DFT (r2SCAN) gives a Zn atom (bonded to 4 O; 2.91 Å from the defect) at interstitial H (charge +1; as a hydroxyl; nearest metals Ga at 2.4 Å, Zn at 2.4 Å, Zn at 2.6 Å, Zn at 2.9 Å and Zn at 3.2 Å) in a-InGaZnO4 (cooling rate 270 K/ps) (remark: not checked against measurements; a learned potential made the glass; without the cell's charged background, about 0.2 eV higher per unit of positive charge; with the core hole its sign may differ) an initial-state Zn 1s core-level shift (CLS) from the mean Zn binding energy in the defect-free film of 0.00 eV and an initial-state Zn 1s core-level binding energy shift relative to the same atom in the defect-free structure of 0.06 eV.